{"compound": "*TiF4 → *TiF3 + *F on C54-TiSi2(111) (Si-terminated)", "method": "harmonic transition-state theory on RPBE//rev-vdW-DF2", "remark": "an earlier saddle may be higher", "base-10 logarithm of the forward reaction rate constant in s⁻¹ at 200 °C": 5.4, "base-10 logarithm of the forward reaction rate constant in s⁻¹ at 300 °C": 6.5, "base-10 logarithm of the forward reaction rate constant in s⁻¹ at 400 °C": 7.2, "log10(k_rev/s⁻¹) at 300 °C, per site at unit coverages": 7.6, "log10 of the probability of reaction per surface impingement from the gas at 300 °C": -9.6}
{"compound": "pristine tungsten (110) surface", "system": "one impact of a neutral 5 eV F atom, incident along the normal, aimed at a point 0.1 Å from the highest W atom, on a line that passes 0.10 Å from W at the top and 1.48 Å from W 2.1 Å below the top, slab at 0 K, depths below the host's highest atom, negative above it", "method": "r²SCAN molecular dynamics", "remark": "the total energy wasn't well conserved; one trajectory, not a mean", "total kinetic energy of the slab atoms after 41.4 fs [eV]": 1.21, "total kinetic energy of the slab atoms after 86.4 fs [eV]": 0.41}
{"compound": "clean GaN (11-20) facet", "system": "reaction GaCl3(g) → GaCl2* + Cl* (dissociative adsorption; GaCl2 goes to the Ga atom and Cl to the N atom) at two bonded surface atoms (bare Ga and bare N), 1.14 nm² cell", "method": "HSE06-D3(BJ)//r²SCAN+rVV10", "remark": "r2SCAN+rVV10 missed its lab check on barriers; a lower path may exist; its electronic state is in doubt", "E_a (relative to the adsorbed state) [eV]": 3.62, "E_TS − E(separated reactants) [eV]": 0.25}
{"compound": "gaseous Ru(C6H6)2", "system": "name: bis(benzene)ruthenium", "method": "B2GP-PLYP-D3(BJ)//ωB97X-D3(BJ)", "remark": "not checked against measurements; spin-contaminated; the ion is at best metastable; a dipole-bound anion wouldn't show in this basis", "adiabatic electron affinity including structural rearrangement of the anion [eV]": 0.09}
{"compound": "freestanding ZrO2 membrane with (101) faces and 6 cation layers, derived from the tetragonal P42/nmc polymorph", "system": "indexed on a 3.6 × 3.6 × 5.2 Å cell, bare, doped with 1 Al for Zr and 1 interstitial H per 45 Å² cell, dopants in the second cation layer", "method": "r²SCAN on r²SCAN+rVV10 geometries", "remark": "the same calculation in r2SCAN+rVV10 missed its lab check; the doped film is only metastable with the dopants in the middle", "dopant site energy relative to the mid-film position (negative = more stable) [eV per Al]": -0.549}
{"compound": "sapphire (Al2O3)", "system": "C on the O site, charge +3, spin 1/2, about C1 symmetry, nucleus: O with 4 Al at 1.84 to 1.97 Å, 2.61 Å from the atom with the most spin", "method": "r²SCAN on HSE06 geometries", "remark": "in a test radical the isotropic part was over 25% off the all-electron value", "a_iso(¹⁷O) [MHz]": -11.9, "axial component of the ¹⁷O hyperfine tensor, (A∥ − A_iso)/2 [MHz]": -5.61}
{"compound": "the gas-phase reaction MoO2Br2 + Si(OH)(OSiH3)3 → MoO2(OSi(OSiH3)3)Br + HBr", "system": "second reactant: a molecular model of a lone silanol; surface modeled: silica", "method": "ωB97X-D3(BJ)", "length of the new molybdenum–oxygen bond in the first reaction product [angstrom]": 1.86, "Mayer bond order of the new Mo-O bond in the first product": 0.90, "Hirshfeld charge of Mo in the first product [e]": 0.93, "distance between the newly bonded H and Br atoms in the second product [angstrom]": 1.42, "Mayer's bond order for the new hydrogen-bromine bond in the second-listed product": 0.99}
{"compound": "otherwise H-saturated Si(001)(2×1)", "system": "reaction SiH2Cl* + H* → SiH2* + HCl(g) (elimination from an adsorbed fragment; the group's Cl leaves with the other site's H, and its Si atom bonds to that site) at neighbouring atoms of two dimers in one row (Si-SiH2Cl and Si-H), 2.36 nm² cell", "method": "transition-state theory on r²SCAN+rVV10", "remark": "not checked against measurements", "lg(k/s⁻¹), path start → TS, at 400 °C": -7.7, "lg(k/s⁻¹), path start → TS, at 600 °C": -2.9, "lg(k/s⁻¹), path start → TS, at 800 °C": 0.2, "lg(k/s⁻¹), path start → TS, at 1000 °C": 2.3}
{"compound": "beta-Ga2O3", "space_group": "C2/m", "system": "Fe on Ga's site, charge 0, spin 5/2, on the Ga site with 6 O at a mean 2.00 Å, about Cs symmetry, nucleus: O with 3 Ga at 1.86 to 2.07 Å and 1 Fe at 2.12 Å, 2.12 Å from the atom with the most spin, mean of 2 alike", "method": "r²SCAN on HSE06 geometries", "remark": "in a test radical the isotropic part was over 25% off the all-electron value", "a_iso(¹⁷O) [MHz]": -10.7, "axial component of the ¹⁷O hyperfine tensor, (A∥ − A_iso)/2 [MHz]": -2.74}
{"compound": "bimolecular gas-phase exchange NbI5 + AlH3 → NbHI4 + AlH2I", "method": "ωB97X-D3(BJ)", "length of the new niobium–hydrogen bond in the first reaction product [angstrom]": 1.69, "Mayer bond order of the new Nb-H bond in the first product": 0.92, "Hirshfeld charge of Nb in the first product [e]": 0.45, "distance between the newly bonded Al and I atoms in the second product [angstrom]": 2.45, "Mayer's bond order for the new aluminum-iodine bond in the second-listed product": 1.20, "net charge on Al in the second product from Hirshfeld population analysis [e]": 0.46}
{"compound": "amorphous HfO2 with 6.7 OH/nm²", "system": "reaction HfCp(NMe2)3 → Hf(C5H5)(NMe2)2* + NMe2* (HfCp(NMe2)3 = (cyclopentadienyl)tris(dimethylamido)hafnium), 1.19 nm² cell", "method": "HSE06-D3(BJ)//r²SCAN+rVV10", "remark": "not checked against measurements; one patch of a glass that a learned potential made; the path is probably at a poor site", "adsorbed-product state energy with respect to the isolated reactants (with annealing of the surface) [eV]": -1.67}
{"compound": "amorphous In-Ga-Zn-O (In:Ga:Zn = 5:1:6)", "system": "O atom (bonded to 1 In and 3 Zn; 2.78 Å from the defect) at an O vacancy holding two H (charge 0; as two H on metals; the missing O was bonded to 3 In; nearest metals In at 2.0 Å, In at 2.4 Å, In at 2.5 Å, In at 2.6 Å and In at 3.1 Å)", "method": "HSE06 on r²SCAN geometries", "remark": "such values missed their lab check; a learned potential made the glass; includes a lasting rearrangement of the glass", "C_Q(¹⁷O) [MHz]": -1.97}
{"compound": "methyl-terminated amorphous SiO2 with residual OH (2.8 Si-CH3 and 1.4 OH per nm²), a model of SiOCH", "system": "bis(ethylcyclopentadienyl)ruthenium adsorbed on a full inhibitor layer of pivalic acid (bound by tBuCOOH + OH* → C5H9O2* + H2O; 0.7 per nm²), 1.45 nm² cell", "method": "transition-state theory on r²SCAN+rVV10", "remark": "not checked against measurements; one patch of a glass that a learned potential made; the slab may have a lower form; with estimated vibrations", "Arrhenius activation energy of molecular desorption at 250 °C [eV]": 0.63, "log10 of the desorption prefactor of the molecularly adsorbed species in s⁻¹ at 250 °C": 18.2, "log10 of the molecular desorption rate constant in s⁻¹ at 150 °C": 10.7, "log10 of the molecular desorption rate constant in s⁻¹ at 250 °C": 12.2}
{"compound": "phosphosilicate glass (PSG) with P:Si = 1:8 (Si32P4O74 model)", "system": "reaction P=O + NH3 → P(NH2)-OH of one molecule with one P=O bond, mean over 3 typical bonds", "method": "r²SCAN+rVV10", "remark": "barely checked against measurements; the glass is a bond-switching model; probably about 0.2 eV too low, to judge by coupled cluster on molecules", "TS energy (relative to the isolated molecule and bare glass) [eV]": 1.43}
{"compound": "a-In-Zn-O (cation ratio In:Zn = 1:2)", "system": "Zn atom (bonded to 4 O; 2.52 Å from the defect) at interstitial H (charge -1; as a hydroxyl; nearest metals Zn at 2.4 Å, Zn at 2.5 Å, In at 2.6 Å, In at 2.6 Å and In at 2.8 Å)", "method": "r2SCAN", "remark": "not checked against measurements; a learned potential made the glass; it may ionize in a larger cell; metals trap two of the electrons, and in HSE06 such forms are almost never as stable as charge +1; includes a lasting rearrangement of the glass; without the cell's charged background, about 0.2 eV higher per unit of positive charge; with the core hole its sign may differ", "ΔE_B(Zn 1s, initial state) with respect to the pristine-film Zn average [eV]": -0.09, "initial-state ΔBE(Zn 1s) vs. the same atom without the defect [eV]": -0.28}
{"compound": "Hf in place of one Si atom 2.1 Å below the Ru/Si-terminated CsCl-type RuSi(110) surface", "method": "rev-vdW-DF2", "h_Hf above the clean-surface top atomic plane [angstrom]": -2.07, "displacement Δr of Hf from its nominal lattice site [angstrom]": 0.04, "distance between Hf and the closest Ru atom [angstrom]": 2.57, "distance between Hf and the closest Si atom [angstrom]": 2.92, "Bader net atomic charge Q(Hf) [e]": 1.46, "largest shift in a host atom's position [angstrom]": 0.18}
{"compound": "SiHCl2_ads on molybdenum (111)", "method": "rev-vdW-DF2", "remark": "some starts fell apart, so it may be short-lived", "shortest interfacial Cl–Mo bond, adsorbate Cl to surface Mo [angstrom]": 2.70, "shortest interfacial Si–Mo bond, adsorbate Si to surface Mo [angstrom]": 2.35, "shortest interfacial H–Mo bond, adsorbate H to surface Mo [angstrom]": 2.07, "adsorbate Cl–Si bond length [angstrom]": 2.19, "adsorbate Si–H bond length [angstrom]": 1.60}
{"compound": "a-Ga-Zn-O (cation ratio Ga:Zn = 1:5)", "system": "Zn atom (neighbours O at 1.92, 1.96, 1.99 and 2.10 Å; nearest metal Zn at 2.79 Å; 4.49 Å from the defect) at an O vacancy (charge +1; the missing O was bonded to 1 Ga and 3 Zn; nearest metals Ga at 1.5 Å, Zn at 1.9 Å, Zn at 2.2 Å, Zn at 2.3 Å and Zn at 3.4 Å)", "method": "r2SCAN", "remark": "not checked against measurements; a learned potential made the glass; the isotropic part lacks core polarization; this form is never the stable one in HSE06", "⁶⁷Zn isotropic hyperfine parameter A_iso [MHz]": 8.1, "principal ⁶⁷Zn HFCC (smallest in magnitude) [MHz]": 6.8, "intermediate-magnitude principal value of the ⁶⁷Zn hyperfine tensor [MHz]": 7.2, "principal value of A(⁶⁷Zn) with the largest magnitude [MHz]": 10.3}
{"compound": "4-cation-layer rutile (P42/mnm) TiO2(110) slab in vacuum", "system": "2×1 cell, with 4 H2O taken up on each face per 38 Å² cell", "method": "r²SCAN+rVV10", "remark": "not checked against measurements", "mean surface M–(μ_2-OH) distance [angstrom]": 2.00, "average q_Bader of surface OH bound to 2 cations [e]": -0.63, "mean net charge (Bader) on surface H2O with no bonded cation neighbours [e]": 0.01, "mean H2O–cation bond distance for surface H2O with 1 cation neighbour [angstrom]": 2.15, "mean Bader charge of surface μ_1-H2O [e]": 0.02}
{"compound": "near-interfacial V_O defect with one N atom added, a-HfO2 on a-InGaZn4O7", "system": "0.6 Å into the amorphous InGaZn4O7 from interface 1", "method": "TASK", "remark": "one site in one model; the glass itself may hold the carrier; its depth differs with its charge; the same calculation in HSE06 missed its lab check", "+2/+1 CTL referenced to the VBM of amorphous InGaZn4O7 [eV]": 0.48}
{"compound": "B-doped wurtzite AlN with B on 4.17% of cation sites", "system": "(0001) film at -2% biaxial strain, one quasi-random Al46B2N48 cell", "method": "PBEsol", "remark": "not checked against measurements", "ε_⊥(0) relative to c at fixed strain": 8.11, "static dielectric tensor component ε_33 at fixed strain": 9.58}
{"compound": "the gas-phase dissociative ionization e⁻ + WOCl4(NHMe2) → WCl4(NHMe2)⁺ + O + 2 e⁻", "method": "ωB97M-V//ωB97X-D3(BJ)", "remark": "not checked against measurements", "thermochemical onset at 0 K [eV]": 13.07}
{"compound": "tetragonal (P42/nmc) phase of Hf0.5Zr0.5O2 doped with Ca on 3.12% of cation sites, with 1.56% of the O sites vacant for charge compensation", "system": "clamped to the polar phase's (111) plane at -3% biaxial strain, in its own lowest orientation, one quasi-random Zr16Hf15CaO63 cell", "method": "PBEsol", "remark": "not checked against measurements; the tetragonal cell is distorted, and is tetragonal only on average", "smallest pseudocubic lattice constant [angstrom]": 5.120, "intermediate edge length of the pseudocubic cell [angstrom]": 5.129, "longest pseudocubic lattice parameter [angstrom]": 5.253}
{"compound": "the Al adatom on Al/Y-terminated D019 Al3Y(10-10)", "system": "ideal cut, lowest-energy termination", "method": "PBEsol + transition-state theory with r²SCAN vibrations", "remark": "the same calculation in r2SCAN missed its lab check on pure metals' adatoms", "log10 of the [001]-direction defect diffusion coefficient in cm²/s at 300 °C": -13.8, "lg(δD) for surface mass transport parallel to [001], δD in cm³/s, T = 100 °C, stoichiometric crystal": -31.6, "lg(δD) for surface mass transport parallel to [001], δD in cm³/s, T = 300 °C, stoichiometric crystal": -24.0, "lg(δD) for surface mass transport parallel to [001], δD in cm³/s, T = 400 °C, stoichiometric crystal": -21.9}
{"compound": "gas-phase reaction Sb(vinyl)Cl2 → SbCl2 + vinyl", "method": "PBE0-D3(BJ)", "interatomic distance from antimony to the carbon atom of the leaving ligand in the reactant [angstrom]": 2.118, "summed Wiberg-Mayer bond order to the departing ligand": 0.92, "relaxed stretching force constant of the bond being broken [N/m]": 232, "atoms-in-molecules (AIM) charge on the leaving ligand in the reactant [e]": -0.33, "electronic dissociation energy to unrelaxed fragments [kJ/mol]": 294}
{"compound": "amorphous Si3N4 with 4.3 NH2 and 4.3 NH per nm²", "system": "reaction N-H* + HfCp2Me2 → N-Hf(C5H5)2Me* + CH4 (HfCp2Me2 = bis(cyclopentadienyl)dimethylhafnium) at a full inhibitor layer of butanal (bound by butanal → C4H8O*; 0.9 per nm²), 1.16 nm² cell", "method": "ωB97M-V//r²SCAN+rVV10", "remark": "not checked against measurements; its edge-sharing tetrahedra may be unusually reactive; one patch of a glass that a learned potential made; the slab has a lower form", "energy of the transition state with respect to the separated reactants [eV]": 0.04, "activation energy E_a referenced to the adsorbed state [eV]": 1.05, "transition-state energy difference between the inhibited and uninhibited surfaces (inhibited − uninhibited, each at its best site) [eV]": -0.09, "ΔE, separated reactants → adsorbed products [eV]": -2.06, "ΔE, separated reactants → separated products [eV]": -1.83}
{"compound": "RuAl", "space_group": "Pm-3m, no. 221", "system": "freestanding (111) thin film (t = 0.78 nm), 9 atomic layers, both faces Al-terminated, with 6.5 Cl atoms/nm² adsorbed in an ordered layer on the top face", "method": "PBEsol on rescaled r²SCAN geometries", "remark": "this method missed its lab check on elements' work functions", "average work function of the top and bottom surfaces [eV]": 4.82}
{"compound": "Mo(NH3)Cl3 bound to the (001) face of β-Mo2N terminated by both molybdenum and nitrogen", "method": "r²SCAN+rVV10//rev-vdW-DF2", "remark": "the same calculation in rev-vdW-DF2 missed its lab check; some starts fell apart, so it may be short-lived", "ΔE_f [Mo(s), HCl(g), NH3(g), H2(g) reference] [eV]": -6.19}
{"compound": "CHCO* → CHC* + O* on Cu(111)", "method": "rev-vdW-DF2", "remark": "not checked against measurements", "reaction energy with each species adsorbed separately [eV]": 0.97}
{"compound": "clean TiN (100) facet", "system": "reaction Mo(NMe2)4 → C8H23MoN4* + H* (by C-H scission, on the surface's metal atoms; Mo(NMe2)4 = tetrakis(dimethylamido)molybdenum) at a full inhibitor layer of butanethiol (bound by BuSH → C4H9S* + ½ H2; 5.6 per nm²), less one molecule per cell,, 1.78 nm² cell", "method": "optB88-vdW//r²SCAN+rVV10", "remark": "not checked against measurements; from a constrained structure, not a true saddle; its electronic state is in doubt; the inhibitors move aside, over an unknown barrier; the reference layer relaxed to a lower form", "activation energy E_a referenced to the adsorbed state [eV]": 4.08}
{"compound": "Ge(111) whose top-layer Ge atoms each carry one Cl", "system": "etch step (*Ge)GeCl3 + HCl(g) → *GeH + GeCl4(g) (HCl breaking the last Ge-Ge back bond; once the site has reacted with 2 HCl), 1.25 nm² cell", "method": "rev-vdW-DF2//r²SCAN+rVV10", "remark": "not checked against measurements; includes the strain of a crowded layer", "pre-reaction adsorption energy, negative for a bound state [eV]": -0.15}
{"compound": "bare cubic TaN(100), distorted", "system": "surface Ta atom (bonded to H and 5 N; 0.5 Å below the adsorbate-free surface's top heavy atom) beside reacted HF (split into F (on Ta) and H (on Ta)), coverage 0.65 per nm²", "method": "r²SCAN ΔSCF on r²SCAN+rVV10 geometries", "remark": "its lab check passed, but had no case like this; the thin slab distorts; the surface is metastable, as it has a lower form; the slab is probably too thin, so it may be 0.4 eV off; its calibration, in a metal, may not carry over; other products may be lower", "BE(Ta 4f7/2) relative to the Fermi edge with single-line experimental calibration [eV]": 23.78}